{"formula": "bare (111)-oriented nickel surface", "case": "ordered monolayer of the phosphonic acid C12H11O3P (R-PO(OH)2 → RPO3H* + ½ H2, R = biphenyl-4-yl), 3.85 molecules/nm², 2 per cell", "xc": "r2SCAN+rVV10 on rev-vdW-DF2 geometries", "remark": "not checked against measurements; uncertain by about 0.2 μB", "spin moment change Δm_s of the FM slab on coating [μB per molecule]": 0.1}
{"formula": "bare (0001)-oriented cobalt surface", "case": "ordered monolayer of the alcohol C18H38O (R-OH → RO* + ½ H2, R = octadecyl), 3.81 molecules/nm², 1 per cell", "xc": "BEEF-vdW on rev-vdW-DF2 geometries", "remark": "not checked against measurements; uncertain by about 0.2 μB", "spin moment change Δm_s of the FM slab on coating [μB per molecule]": 0.1}